Calculated properties

We ran r2SCAN meta-GGA on Nb2W3Mo (Imma) and found that its permittivity at 633 nm (ε1) is -4.4 and its permittivity at 633 nm (ε2) is 24. When Ti5Fe4Pt (P4/mmm) is calculated with r2SCAN+SOC, the orbital moments (spins along c, Pt) is 0.013 μB and the orbital moments (spins along a, Pt) is 0.022 μB.